First-principles data

Crystal & Symmetry & Case & Method & Remark & Energy of formation [eV] \\
\hline
rhombohedral AlAs$_3$Ga$_4$N$_2$ & R3m & neutral vacancy on the nitrogen sublattice (V$_\text{N}$) (next to 4 Ga), vs. pure elements, 30 atoms/cell & vdW-DF2 & doubtful: it includes the strain energy of another functional's geometry & 0.2 \\
rhombohedral CdMg$_2$O$_6$Te & R3 & neutral vacancy on the cadmium sublattice (V$_\text{Cd}$), vs. pure elements, 40 atoms/cell & PBEsol+D3(BJ) & doubtful: it includes the strain energy of another functional's geometry & 5.8 \\
triclinic Al$_2$AsIn$_2$Sb$_3$ & P1 & neutral antisite arsenic on the antimony sublattice (As$_\text{Sb}$) (next to 3 Al and 1 In), vs. pure elements, 32 atoms/cell & r2SCAN & - & -0.5 \\
trigonal Al$_3$Ir$_2$NiY$_3$ & P31m & neutral aluminum self-interstitial (Al$_\text{i}$), vs. pure elements, 27 atoms/cell & HSE06 & doubtful: it includes the strain energy of another functional's geometry & 1.8 \\
CaCl$_2$O$_4$ & - & neutral vacancy on the chlorine sublattice (V$_\text{Cl}$) in a sheet, vs. pure elements, 28 atoms/cell & HSE06 & doubtful: it includes the strain energy of another functional's geometry & 0.7 \\
orthorhombic Co$_4$Ga$_3$Mn & Pmmm & neutral vacancy on the gallium sublattice (V$_\text{Ga}$) (8-fold site), vs. pure elements, 32 atoms/cell & PET-OMat-S (machine-learned potential) & - & 2.2 \\
cubic Rh$_6$SbSn & Fm$\bar{3}$m & neutral vacancy on the rhodium sublattice (V$_\text{Rh}$), vs. pure elements, 32 atoms/cell & r2SCAN & - & 1.5 \\
tetragonal MoNb$_3$W$_4$ & P4/mmm & neutral antisite tungsten on the niobium sublattice (W$_\text{Nb}$) (site 1 of 2), vs. pure elements, 32 atoms/cell & r2SCAN & - & -0.1 \\